NH-terminated TiN(111) (1 ML of NH on the sites of the next N layer), surface N atom (bonded to H and 3 Ti, and to Al of the adsorbate; 0.2 Å above the adsorbate-free surface's top heavy atom) beside the adsorbed product of the step N-H* + AlCl3 → N-AlCl2* + HCl, adsorbate coverage of 1.08 per nm² / r2SCAN+rVV10 (remark: an idealized termination; the product may have lower forms) / d_N-H: 1.02 angstrom / smallest bonded N–Ti distance: 2.12 angstrom / maximum N–Ti bond length: 2.33 angstrom / r(N_surf–Al_ads): 1.94 angstrom